formula	space group	method	bulk modulus B [GPa]	lab value
aluminum indium gallium oxide (AlIn<sub>2</sub>GaO<sub>6</sub>)	#146	PBE	163	-
TaN	P63/mmc	LDA	372	TaN (phase not stated): bulk modulus = 288 GPa